First-principles data

clean aluminum (111) surface, ordered monolayer of the alkyne C20H38 (R-C≡CH → RCC* + ½ H2, R = octadecyl), 1-molecule cell, 4.84 molecules/nm² by rev-vdW-DF2 (remark: not checked against measurements; a thicker slab binds a little more weakly) -> energy of reaction per attached molecule starting from the unfunctionalised substrate and the gas (negative if downhill) -1.92 eV, reaction energy per unit area relative to the uncoated surface and gas-phase molecules (negative = favorable) -9.3 eV/nm²
clean niobium (110) surface, ordered monolayer of the thiol C12H26S (R-SH → RS* + ½ H2, R = dodecyl), 2-molecule cell, 5.21 molecules/nm² by r²SCAN+rVV10 on rev-vdW-DF2 geometries (remark: not checked against measurements) -> energy of reaction per attached molecule starting from the unfunctionalised substrate and the gas (negative if downhill) -3.71 eV, bare-substrate work function 4.68 eV
clean palladium (111) surface, ordered monolayer of the phosphonic acid C18H39O3P (R-PO(OH)2 → RPO3H* + ½ H2, R = octadecyl), 1-molecule cell, 3.81 molecules/nm² by rev-vdW-DF2 (remark: not checked against measurements; r2SCAN+rVV10's magnetism here may be an artefact) -> energy of reaction per attached molecule starting from the unfunctionalised substrate and the gas (negative if downhill) -2.49 eV, reaction energy per unit area relative to the uncoated surface and gas-phase molecules (negative = favorable) -9.5 eV/nm², bare-substrate work function 5.59 eV
bare tetragonal SrTiO3(001), TiO2-ended, ordered monolayer of C6H6O (R-OH → RO* + H*, R = phenyl, H* on a surface anion), 2-molecule cell, 2.2 molecules/nm² by r²SCAN+rVV10 on rev-vdW-DF2 geometries (remark: not checked against measurements) -> energy of reaction per attached molecule starting from the unfunctionalised substrate and the gas (negative if downhill) -2.10 eV
bare TiN(100), ordered monolayer of the thiol C11H25NS (R-SH → RS* + ½ H2, R = 11-aminoundecyl), 3.2 molecules per nm², 2 per cell by rev-vdW-DF2 (remark: not checked against measurements) -> energy of reaction per attached molecule starting from the unfunctionalised substrate and the gas (negative if downhill) -2.13 eV, reaction energy per unit area relative to the uncoated surface and gas-phase molecules (negative = favorable) -6.8 eV/nm², bare-substrate work function 3.18 eV
hydroxylated monoclinic ZrO2(-111) at a bridging-OH density of 4.5 nm⁻², ordered monolayer of the silanetriol C6H8O3Si (O-H* + R-Si(OH)3 → O-Si(OH)2R* + H2O, R = phenyl), 2-molecule cell, 4.51 molecules/nm² by rev-vdW-DF2 (remark: not checked against measurements; the silanes aren't cross-linked; includes a rearrangement of the surface) -> energy of reaction per attached molecule starting from the unfunctionalised substrate and the gas (negative if downhill) -1.33 eV, reaction energy per unit area relative to the uncoated surface and gas-phase molecules (negative = favorable) -6.0 eV/nm²
clean platinum (111) surface, ordered monolayer of the alkyne C20H38 (R-C≡CH → RCC* + ½ H2, R = octadecyl), 1-molecule cell, 5 molecules/nm² by rev-vdW-DF2 (remark: not checked against measurements) -> energy of reaction per attached molecule starting from the unfunctionalised substrate and the gas (negative if downhill) -2.68 eV, reaction energy per unit area relative to the uncoated surface and gas-phase molecules (negative = favorable) -13.4 eV/nm², bare-substrate work function 5.99 eV
clean iridium (111) surface, ordered monolayer of the sulfonic acid C18H38O3S (R-SO3H → RSO3* + ½ H2, R = octadecyl), 1-molecule cell, 3.93 molecules/nm² by BEEF-vdW on rev-vdW-DF2 geometries (remark: not checked against measurements; a thicker slab probably binds a little more strongly) -> energy of reaction per attached molecule starting from the unfunctionalised substrate and the gas (negative if downhill) -1.74 eV
clean rhodium (111) surface, ordered monolayer of the alkyne C12H5F17 (R-C≡CH → RCC* + ½ H2, R = 1H,1H,2H,2H-perfluorodecyl), 1-molecule cell, 2.3 molecules/nm² by BEEF-vdW on rev-vdW-DF2 geometries (remark: not checked against measurements) -> energy of reaction per attached molecule starting from the unfunctionalised substrate and the gas (negative if downhill) -2.20 eV, bare-substrate work function 5.36 eV
clean molybdenum (110) surface, ordered monolayer of the alcohol C4H10O (R-OH → RO* + ½ H2, R = butyl), 1-molecule cell, 3.58 molecules/nm² by BEEF-vdW on rev-vdW-DF2 geometries (remark: not checked against measurements) -> energy of reaction per attached molecule starting from the unfunctionalised substrate and the gas (negative if downhill) -1.65 eV, bare-substrate work function 4.79 eV
bare RuO2(110), ordered monolayer of the amine C6H7N (R-NH2 → RNH2*, R = phenyl), 5.1 molecules per nm², 2 per cell by r²SCAN+rVV10 on rev-vdW-DF2 geometries (remark: not checked against measurements; r2SCAN+rVV10's magnetism here may be an artefact; without spin, though the layer may be magnetic) -> energy of reaction per attached molecule starting from the unfunctionalised substrate and the gas (negative if downhill) -1.59 eV
hydroxylated wurtzite ZnO(0001), with 5.6 bridging OH per nm², ordered monolayer of the aminosilane C10H17NSi (O-H* + R-SiMe2(NMe2) → O-SiMe2R* + HNMe2, R = phenyl), 2-molecule cell, 2.22 molecules/nm² by BEEF-vdW on rev-vdW-DF2 geometries (remark: not checked against measurements; the polar slab has an unscreened field) -> energy of reaction per attached molecule starting from the unfunctionalised substrate and the gas (negative if downhill) -0.99 eV